| crystal | space group | functional | cell volume per atom [Å³/atom] |
|---|---|---|---|
| Co5MoW2 | Cmmm, orthorhombic | MACE-MPA-0 (machine-learned potential) | 12.3 |